formula & system & functional & remark & area share of the (110) faces [%] & area share of the (111) faces [%] & area share of the (010) faces [%] & area share of the (100) faces [%] & area share of the (001) faces [%] & area share of the (101) faces [%] \\
\hline
the Wulff shape of non-polar orthorhombic (Pbcn) ZrO2 & with water at a chemical potential of -1.0 eV from a free molecule's energy at 0 K, built from the faces (001), (010), (011), (100), (101), (110), (111) & r2SCAN+rVV10 & not checked against measurements; the Pbcn crystal isn't quite a minimum & 40 & 21 & 0.0 & 7 & 16 & 8 \\